With DFT-PBEsol, we obtain for CsRb2RhO4 (space group I-4m2) (-1% uniaxial strain along [001]) a net magnetization of 0.2 Bohr magnetons per atom.
With DFT-r2SCAN, we obtain for Ir2ZrSiGe (space group I4mm, tetragonal) (-4.5% uniaxial strain along [001], other dimensions held) an average DOS within approximately ±0.4 eV of the Fermi level of 0.329 states/eV per atom, an E(ε) − E(0) of 41.51 meV/atom and an axial stress under uniaxial loading (tensile positive) of -19.25 GPa.
With DFT-r2SCAN, we obtain for Ru7NiV2Si6 (space group Fmm2, orthorhombic) (-1.5% biaxial strain in the (001) plane) an atomic volume of 12 Å3/atom.
With rev-vdW-DF2, we obtain for SiNH6F (space group R3m, rhombohedral) (at 2 GPa) a calculated bandgap energy of 4.9 eV.